First-principles data

Calculations on a neutral vacant platinum site (site 1 of 2) in trigonal TaPt<sub>3</sub>Se<sub>8</sub> (space group P-3m1) (36-atom supercell, referenced to the pure elements) with PET-MAD-S 1.6 (machine-learned potential) (remark: doubtful: it includes the strain energy of another functional's geometry) yield a ΔE<sub>f</sub> of 3.78 eV.
Calculations on a neutral Sr vacancy in Sr2FeNbO6 (space group P21/c) (40-atom cell, from the pure elements) with r2SCAN (remark: not the ground state; doubtful: it includes the strain energy of another functional's geometry) yield a ΔE<sub>f</sub> of 8.21 eV.
Calculations on a neutral Se interstitial in Cd5Hg3S4Se4 (space group R3m) (48-atom cell, from the pure elements) with HSE06 (remark: doubtful: it includes the strain energy of another functional's geometry) yield a ΔE<sub>f</sub> of 1.60 eV.
Calculations on a neutral vacant gold site in rhombohedral Mg<sub>4</sub>Au<sub>2</sub>Zn (space group R-3m) (28-atom supercell, referenced to the pure elements) with vdW-DF-cx (remark: doubtful: it includes the strain energy of another functional's geometry) yield a ΔE<sub>f</sub> of 2.07 eV.
With HSE06, we obtain for the neutral copper self-interstitial in hexagonal Mg<sub>14</sub>CuAl (space group P-6m2) (48-atom supercell, referenced to the pure elements) (remark: doubtful: it includes the strain energy of another functional's geometry) a ΔE<sub>f</sub> of 0.37 eV.
With r2SCAN, we obtain for a neutral vacant hafnium site (site 1 of 2) in orthorhombic Hf<sub>3</sub>MnN (space group Cmcm) (30-atom supercell, referenced to the pure elements) (remark: doubtful: the cells may be in different spin or electronic states, so their differences needn't come from the stated change) a ΔE<sub>f</sub> of 2.29 eV.
With WC, we obtain for a neutral chromium-on-ruthenium antisite in cubic Cr<sub>2</sub>Ru (space group Fd-3m) (24-atom supercell, Cr-rich conditions) (remark: doubtful: it includes the strain energy of another functional's geometry) a ΔE<sub>f</sub> of 0.95 eV.
Calculations on a neutral vacant manganese site in tetragonal YbMnSb<sub>2</sub> (space group P4/nmm) (32-atom supercell, referenced to the pure elements) with MS1 (remark: doubtful: it includes the strain energy of another functional's geometry) yield a ΔE<sub>f</sub> of 0.08 eV.
With PBEsol, we obtain for a neutral C vacancy (site 1 of 4) in Hf6TiC7 (space group R-3m) (42-atom cell, from the pure elements) (remark: doubtful: it relaxed to a cell whose proportions differ from the given one's by over 8%) a ΔE<sub>f</sub> of 0.78 eV.
Calculations on a neutral rhodium-on-magnesium antisite (next to 3 Ag, 4 Au, 6 Mg and 1 Rh) in rhombohedral Mg<sub>4</sub>RhAu<sub>2</sub>Ag (space group R-3m) (32-atom supercell, referenced to the pure elements) with PBEsol (remark: doubtful) yield a ΔE<sub>f</sub> of 1.34 eV.
Calculations on the neutral lutetium self-interstitial in cubic Lu<sub>4</sub>Rh<sub>7</sub>Ge<sub>6</sub> (space group Im-3m) (34-atom supercell, referenced to the pure elements) with PET-MAD-S 1.6 (machine-learned potential) yield a ΔE<sub>f</sub> of 3.89 eV.
With HSE06, we obtain for a neutral vacant oxygen site in cubic BaY<sub>2</sub>O<sub>4</sub> (barium yttrium oxide) (space group Fd-3m) (28-atom supercell, referenced to the pure elements) (remark: doubtful: it includes the strain energy of another functional's geometry) a ΔE<sub>f</sub> of 6.35 eV.
With HSE06, we obtain for a neutral nickel-on-cobalt antisite in tetragonal CoPtNi<sub>3</sub>Al<sub>3</sub> (space group P4mm) (32-atom supercell, referenced to the pure elements) (remark: doubtful: it includes the strain energy of another functional's geometry) a ΔE<sub>f</sub> of -0.38 eV.
Calculations on a neutral Cu interstitial in W2V2S5Te3 (space group P3m1) (36-atom cell, from the pure elements) with r2SCAN+rVV10 (remark: doubtful: it includes the strain energy of another functional's geometry) yield a ΔE<sub>f</sub> of -0.43 eV.
With MS-PBEl, we obtain for a neutral niobium-on-hafnium antisite (site 4 of 4) in monoclinic Hf<sub>4</sub>NbCN<sub>4</sub> (space group Cm) (30-atom supercell, referenced to the pure elements) (remark: doubtful: it includes the strain energy of another functional's geometry) a ΔE<sub>f</sub> of 1.19 eV.
With PBEsol, we obtain for a neutral vacant iron site (site 3 of 6) in monoclinic Fe<sub>6</sub>CoPtNi<sub>4</sub> (space group Cm) (36-atom supercell, referenced to the pure elements) a ΔE<sub>f</sub> of 2.03 eV.